Computed values

wurtzite zinc oxide, Zn-site Sb (SbZn), charge +1, atom: Sb with 4 O at 2.04 to 2.13 Å, part of the defect by HSE06 ΔSCF on r²SCAN geometries (remark: such values missed their lab check, which had only other elements) => Sb 3d XPS chemical shift vs. Sb on the Zn site (q = +3) -1.97 eV
low quartz (silica), Si-site Sb (SbSi), charge -1, atom: Sb with 4 O at 1.98 to 2.09 Å, part of the defect by r²SCAN ΔSCF (remark: such values missed their lab check, which had only other elements) => Sb 3d XPS chemical shift vs. Sb on the Si site (q = +1) -4.82 eV, Sb 3d initial-state CLS vs. Sb_Si (q = +1) -4.89 eV, core-hole screening contribution to the Sb 3d binding-energy shift with respect to substitutional Sb_Si with charge +1 0.07 eV
rutile tin dioxide, N–Sb defect pair (NO–SbSn), charge 0, atom: Sb with 1 N at 1.96 Å and 5 O at 2.03 Å, part of the defect by PBEsol ΔSCF on r²SCAN geometries (remark: such values missed their lab check, which had only other elements) => Sb 3d XPS chemical shift vs. Sb on the Sn site (q = +1) -0.79 eV
α-Al2O3 (R-3c), Sb on Al's site, charge 0, atom: Sb with 6 O at 2.12 to 2.25 Å, part of the defect by PBEsol ΔSCF on r²SCAN geometries (remark: such values missed their lab check, which had only other elements) => Sb 3d XPS chemical shift vs. Sb on the Al site (q = +2) -2.66 eV
HfZrO4 (Pc), Sb on Hf's site, polar orthorhombic phase, Hf and Zr in alternate (001) planes, charge -1, atom: Sb with 7 O at 2.07 to 2.63 Å, part of the defect by HSE06 ΔSCF on r²SCAN geometries (remark: such values missed their lab check, which had only other elements) => Sb 3d XPS chemical shift vs. Sb on the Hf site (q = +1) -1.82 eV
zinc-blende gallium arsenide (F-43m), Ga-site Sb (SbGa), charge 0, atom: Sb with 4 As at 2.69 to 2.74 Å, part of the defect by r²SCAN ΔSCF (remark: such values missed their lab check, which had only other elements; one k-point can split like atoms by about 0.3 eV) => Sb 3d XPS chemical shift vs. Sb on the Ga site (q = +2) -1.65 eV, Sb 3d initial-state CLS vs. Sb_Ga (q = +2) -1.66 eV, core-hole screening contribution to the Sb 3d binding-energy shift with respect to substitutional Sb_Ga with charge +2 0.01 eV
diamond cubic Si (Fd-3m), Ge on Si's site next to Sb on Si's site, charge +1, atom: Sb with 3 Si at 2.55 Å and 1 Ge at 2.60 Å, part of the defect by PBEsol ΔSCF on r²SCAN geometries (remark: such values missed their lab check, which had only other elements; one k-point can split like atoms by about 0.3 eV) => Sb 3d XPS chemical shift vs. Sb on the Si site (q = +1) -0.04 eV
β-silicon nitride (P63/m), N-site Sb (SbN), charge +2, on the N site with 3 Si at 1.73 Å, atom: Sb with 5 N at 2.33 to 3.00 Å and 3 Si at 2.36 Å, part of the defect by HSE06 ΔSCF on r²SCAN geometries (remark: such values missed their lab check, which had only other elements) => Sb 3d XPS chemical shift vs. Sb on the Si site (q = +1) -1.90 eV